Computed values

formula  space group  case  method  result  measured
monoclinic VPO4·H2O  C2/c  -  r2SCAN+U+rVV10  atomic volume 9.6 Å³ per atom  -
tetragonal MgOsO4  I4_1md  -  r2SCAN  formation energy from the elements -1.71 eV/atom  -
rhombohedral Sc3AlO6  R-3  -  r2SCAN  crystallographic density Dx 3.90 g/cm³; energy relative to competing phases -1 meV per atom; atomization energy per atom 6.99 eV/atom  -
tetragonal LaPtAs  I4/mmm  -  PBE  total magnetic moment per atom 0.00 μB per atom  -
La2PdSe4  P21/c  -  r2SCAN+rVV10  computed smallest valence-to-conduction band separation at the same k-point 0.73 eV  -
monoclinic cobalt metaborate (CoB2O4)  Pc  -  r2SCAN+U  crystallographic density Dx 4.06 g/cm³; energy relative to competing phases 53 meV per atom  -
orthorhombic La2Ni3Si5  Ibam  -  r2SCAN  crystallographic density Dx 6.07 g/cm³; energy relative to competing phases -5 meV per atom; atomization energy per atom 5.28 eV/atom; density of states at the Fermi level 0.30 per eV per atom  -
orthorhombic UPtB4  Cmmm  -  r2SCAN  total magnetic moment per atom 0.00 μB per atom  -
tetragonal ordered W0.5Mo0.5F3  P4/mmm  transition: Néel  r2SCAN+U fit to orders, mean field  mean-field Néel temperature T_N from energy mapping 409 K  -
monoclinic Na4SnO3  Cc  -  PBE  atomic volume 17.3 Å³ per atom  -
monoclinic Rb4Tl4CaO5  C2/m  -  r2SCAN+rVV10  atomic volume 23.4 Å³ per atom  -
hexagonal LaCuIn  P-62m  -  r2SCAN  atomic volume 23.5 Å³ per atom  -
spinel zinc ferrite  -  -  PBE  total magnetic moment per atom 0.00 μB per atom  -
orthorhombic BaLuCuSe3  Cmcm  -  r2SCAN  reaction energy ΔE_rxn for decomposition releasing Se(s) 1.15 eV per Se atom; first-stage gravimetric selenium release capacity 6.4 %  -
Rb2MnTiCl6  C2/m  -  r2SCAN+U+rVV10  computed energy gap 2.14 eV  -
monoclinic lithium cobalt oxide (LiCoO2)  C2  -  HSE06  computed energy gap 1.68 eV  -
monoclinic NaCr5Se8  C2/m  transition: Curie  PBE force theorem  Curie–Weiss temperature from the magnetic force theorem 327 K; energy width of the spin-wave dispersion within the force-theorem approach 88 meV; force-theorem spin wave stiffness coefficient 143 meV Å²  -
orthorhombic tellurium trioxide (TeO3)  Cmcm  -  r2SCAN+rVV10  formation energy from the elements -0.88 eV/atom  TeO3 (R-3c): formation enthalpy = -348 kJ/mol (298 K)
tetragonal rubidium pentafluoroaluminate (Rb2AlF5)  P4/mmm  -  r2SCAN  atomic volume 18.0 Å³ per atom  -
rhombohedral NaClF2  R-3m  -  r2SCAN+rVV10  total magnetic moment per atom 0.00 μB per atom  -
tetragonal ordered W0.5Mo0.5Ni4  P4/m  -  r2SCAN  total magnetic moment per atom 0.00 μB per atom  -
Eu3(OH)F5  Cm  -  r2SCAN  atomic volume 15.0 Å³ per atom  -
monoclinic CuCr2F8  P2_1/c  -  r2SCAN+U  highest magnetic moment on any atom 2.38 Bohr magnetons; volume magnetization μ0M 0.00 T; energy advantage of parallel spin alignment over the best alternative arrangement -18 meV per magnetic atom  -
CrVO4-type iron phosphate  -  -  r2SCAN  computed smallest valence-to-conduction band separation at the same k-point 1.56 eV  -